With DFT-r2SCAN, we obtain for CaScS2F in P4/nmm (temp. 600 K) a frequency below which phonons contribute 50% of κL of 96 cm-1 and a frequency below which phonons contribute 90% of κL of 231 cm-1. With DFT-r2SCAN, we obtain for Pt5Se4 in P21/c (at 600 K) (remark: metallic, and in good metals electrons carry most of the heat; by PBEsol, their part is 33 W/(m K) at 300 K; the lattice part leaves out scattering by electrons, so may be too high) an intragrain lattice thermal conductivity along a for a grain size of 100 nm of 3.6 W m-1 K-1, an intragrain lattice thermal conductivity along b for a grain size of 100 nm of 4.2 W m-1 K-1 and a κL ∥ c (within one 100 nm grain) of 1.4 W m-1 K-1. Calculations on Ag2PdP2O7 in C2/c with r²SCAN+SOC (remark: The undoped crystal's own electrons and holes change the coefficient by 10 μV/K or more up to 10¹⁸ per cm³ at 900 K, and the second set's often at heavier doping and lower temperature too. Those values hang on the gap, and on giving electrons and holes the same relaxation time. r2SCAN usually makes a gap too narrow. HSE06 gives these bands a gap of 3.13 eV) yield a S (undoped, τ ∝ 1/DOS, 900 K) of -422 μV/K. With r²SCAN+U, we obtain for CsMnCl3·2H2O in Pcca a vib. free energy (50 K) of 135 meV atom⁻¹, a vib. free energy (100 K) of 131 meV atom⁻¹, a vib. free energy (200 K) of 115 meV atom⁻¹, a vib. free energy (298 K) of 92 meV atom⁻¹, a vib. free energy (600 K) of -11 meV atom⁻¹ and a vib. free energy (1000 K) of -196 meV atom⁻¹.